## Mn3CuGa2 (P-3m1), (11-20) surface
DFT-r2SCAN results
surface energy: 1.3 J/m²

## Y₃Rh₂Sb₃(113̄) slab (P2₁/m)
DFT-r2SCAN results
surface energy: 0.9 J/m²

## Er₂RhSi₂(001) slab (C2/m)
DFT-r2SCAN results
surface energy: 1.4 J/m²

## NiFe₂O₄(110) slab (Imma)
DFT-r2SCAN results
remark: may be polar
surface energy: 1.5 J/m²

## MgZrCu4 (F-43m), (331) surface
DFT-r2SCAN results
surface energy: 1.8 J/m²

## CeAgSe₂(001) slab (I4₁md)
DFT-r2SCAN results
remark: perhaps lowered by a distortion
surface energy: 0.4 J/m²

## NaLi₃S₂(101̄0) slab (P3̄m1)
DFT-r2SCAN results
remark: perhaps lowered by a distortion
surface energy: 0.4 J/m²

## orthoferrite TmFeO₃(121) slab
r²SCAN+U results
surface energy: 1.4 J/m²

## Ca2TiTcO6 (P21/c), (012) surface
DFT-r2SCAN results
surface energy: 1.6 J/m²

## S(131̄) slab (C2/c)
r²SCAN+D4 results
surface energy: 0.1 J/m²

## Th₂COTe(0001) slab (P3m1)
r²SCAN+rVV10 results
remark: may be polar
surface energy: 1.2 J/m²

## RbLi(NO3)2 (R-3), (10-14) surface
DFT-r2SCAN results
surface energy: 0.1 J/m²

## Ni₃Pd₁₁Sb₂(101̄) slab (C2/m)
DFT-r2SCAN results
surface energy: 1.6 J/m²

## MgCr₂C(0001) slab (P6₃/mmc)
DFT-r2SCAN results
surface energy: 1.3 J/m²

## CoNi₆Ga(101̄0) slab (P6̄m2)
DFT-PBEsol results
surface energy: 2.2 J/m²

## Ni4RhIn (P3m1), (11-22) surface
DFT-r2SCAN results
surface energy: 1.6 J/m²